reaction Ni(iPr-amd)2(g) + 3/4 [AlH(CH3)2]2(g) → NiAl(s) + 1/2 Al(CH3)3(g) + 2 CH3CH(CH3)NC(CH3)NC(CH3)CH3(g) + H2(g) + 3/2 CH4(g), iPr-amd: N,N'-diisopropylacetamidinate by RPBE//rev-vdW-DF2 (remark: this method missed its lab check, putting depositions too far uphill) -> ZPE-uncorrected reaction energy (electronic energies only) -1.84 eV, Gibbs free energy of reaction at 200 °C and 1 bar partial pressure of each gas -4.45 eV, Gibbs free energy of reaction at 300 °C and 1 bar partial pressure of each gas -4.94 eV, Gibbs free energy of reaction at 400 °C and 1 bar partial pressure of each gas -5.42 eV